A (1 1 0)-oriented surface of AuPdPt₄ [P4/mmm] (7.9 Å thick film) was studied in DFT (r2SCAN), where its surface energy equals 1.8 J/m².
As substituting for S in Ag3SbS2Se2 [C2] (1 in 8) was studied in PET-MAD-S 1.6+D3(BJ) (machine-learned potential), where its substitution energy equals 1.3 eV.
In₄Pd₂Rh [I4/mmm] was studied in DFT-PBEsol, where its density of states within about 0.4 eV of the Fermi level equals 0.480 states/eV per atom.
Within DFT-PBEsol, a film with its surfaces parallel to the (001) planes of RhV (film thickness ~13 Å, plane indexed on the ordered lattice, Ru replacing the outermost Rh atoms) is found to have a mean distance to the nearest neighbour of 2.550 Å, a height between the outermost atoms of 10.68 Å and a distance from a replaced site to the nearest atom of the rest of the film of 2.588 Å.